{"compound": "cesium magnesium antimonide (CsMgSb)", "space_group": "P213, #198", "method": "DFT-HSE06", "calculated VBM–CBM gap [eV]": 1.49}
{"compound": "potassium thallium gadolinium oxide (K2TlGdO4)", "space_group": "R-3m, #166", "method": "DFT-r2SCAN", "density [g cm⁻³]": 6.46, "ΔE vs. competing phases [meV atom⁻¹]": 2, "atomisation energy per atom [eV per atom]": 4.44}
{"compound": "rhombohedral YOCl", "method": "QSGW", "Eg^dir (QSGW) [eV]": 8.40}
{"compound": "LaNi2Ge2", "space_group": "P4/nmm", "method": "DFT-r2SCAN", "density [g cm⁻³]": 7.81, "atomisation energy per atom [eV per atom]": 4.90, "density of states at the Fermi level [per eV per atom]": 0.649}